Computed values

Q: What does DFT-r2SCAN give for Y3Pd2Ag3 (P-62m)?
A: The Y-4d N(E_F) per eV per Y atom is 1.15, the Pd-4d N(E_F) per eV per Pd atom is 0.12 and the Ag-4d N(E_F) per eV per Ag atom is 0.047.

Task: estimate the DFT-r2SCAN result for ZrNbC2 (P4/mmm).
Answer: Zr-4d N(E_F) per eV per Zr atom 0.28, Nb-4d N(E_F) per eV per Nb atom 0.51 and C-2p N(E_F) per eV per C atom 0.17

Q: What does DFT-r2SCAN give for Sr3Mg7Pt4 (C2/m)?
A: The Sr-4d N(E_F) per eV per Sr atom is 0.54 and the Pt-5d N(E_F) per eV per Pt atom is 0.15.

Task: estimate the DFT-r2SCAN result for Ti6Mn5Fe (Immm).
Answer: Ti-3d N(E_F) per eV per Ti atom 0.58, Mn-3d N(E_F) per eV per Mn atom 0.90 and Fe-3d N(E_F) per eV per Fe atom 0.57

Task: estimate the DFT-r2SCAN result for CoAl12 (Im-3).
Answer: Co-3d N(E_F) per eV per Co atom 0.94 and Al-3p N(E_F) per eV per Al atom 0.22

Q: What does DFT-r2SCAN give for La4Ni2In3 (P2/m)?
A: The La-5d N(E_F) per eV per La atom is 0.91, the La-4f N(E_F) per eV per La atom is 0.11, the Ni-3d N(E_F) per eV per Ni atom is 0.23, the In-5s N(E_F) per eV per In atom is 0.035 and the In-5p N(E_F) per eV per In atom is 0.51.

Q: What does DFT-r2SCAN give for Ca2Mg3Zn (R-3m)?
A: The Ca-3d N(E_F) per eV per Ca atom is 0.84 and the Zn-3d N(E_F) per eV per Zn atom is 0.004.

Q: What does DFT-r2SCAN give for Ca2Pd3P4 (I4/mmm)?
A: The Ca-3d N(E_F) per eV per Ca atom is 0.21, the Pd-4d N(E_F) per eV per Pd atom is 0.31 and the P-3p N(E_F) per eV per P atom is 0.40.

Task: estimate the DFT-r2SCAN result for Pd2CuBi (P4/mmm).
Answer: Pd-4d N(E_F) per eV per Pd atom 0.23, Cu-3d N(E_F) per eV per Cu atom 0.13, Bi-6s N(E_F) per eV per Bi atom 0.068 and Bi-6p N(E_F) per eV per Bi atom 0.34

Task: estimate the r2SCAN+U result for Ruddlesden-Popper Ca2LaMn2O7 (I4/mmm).
Answer: Ca-3d N(E_F) per eV per Ca atom 0.005, La-5d N(E_F) per eV per La atom 0.003, La-4f N(E_F) per eV per La atom 0.001, Mn-3d N(E_F) per eV per Mn atom 0.22 and O-2p N(E_F) per eV per O atom 0.040

Q: What does r2SCAN+rVV10 give for Ba3IrPt (R-3m)?
A: The Ba-5d N(E_F) per eV per Ba atom is 0.37, the Ir-5d N(E_F) per eV per Ir atom is 0.86 and the Pt-5d N(E_F) per eV per Pt atom is 0.039.

Task: estimate the DFT-r2SCAN result for SmMn2Ge2 (I4/mmm).
Answer: Sm-5d N(E_F) per eV per Sm atom 0.67, Mn-3d N(E_F) per eV per Mn atom 0.53, Ge-4s N(E_F) per eV per Ge atom 0.029 and Ge-4p N(E_F) per eV per Ge atom 0.18

Task: estimate the DFT-r2SCAN result for Sr12Pd6In (Im-3).
Answer: Sr-4d N(E_F) per eV per Sr atom 0.47, Pd-4d N(E_F) per eV per Pd atom 0.082, In-5s N(E_F) per eV per In atom 0.009 and In-5p N(E_F) per eV per In atom 1.02

Q: What does r2SCAN+rVV10 give for Nb2PtSe4S2 (C2/m)?
A: The Pt-5d N(E_F) per eV per Pt atom is 0.12, the Nb-4d N(E_F) per eV per Nb atom is 0.32, the Se-4p N(E_F) per eV per Se atom is 0.075 and the S-3p N(E_F) per eV per S atom is 0.063.

Q: What does r2SCAN+rVV10 give for AgAuTe2S2 (P2/c)?
A: The Ag-4d N(E_F) per eV per Ag atom is 0.017, the Au-5d N(E_F) per eV per Au atom is 0.019, the Te-5s N(E_F) per eV per Te atom is 0.001, the Te-5p N(E_F) per eV per Te atom is 0.048 and the S-3p N(E_F) per eV per S atom is 0.035.

Task: estimate the DFT-r2SCAN result for Sc2ZnSe (Cmcm).
Answer: Sc-3d N(E_F) per eV per Sc atom 1.03, Zn-3d N(E_F) per eV per Zn atom 0.025 and Se-4p N(E_F) per eV per Se atom 0.050